Calculated properties

We ran r²SCAN on an added bromine atom in amorphous Ta₂N (in one cell, at the highest saddle of the easiest endless path, with nearby atoms Ta 2.47, Ta 2.51, Ta 2.52, Ta 2.56, Ta 2.58, Ta 2.76 Å away) (remark: a learned potential made the glass; no mode is imaginary here, as the unstable one also moves the host) and found that its vibrational frequency of Br in the fixed host (lowest of three modes) is 148 cm⁻¹, its vibrational frequency of Br in the fixed host (middle of three modes) is 240 cm⁻¹ and its vibrational frequency of Br in the fixed host (highest of three modes) is 256 cm⁻¹.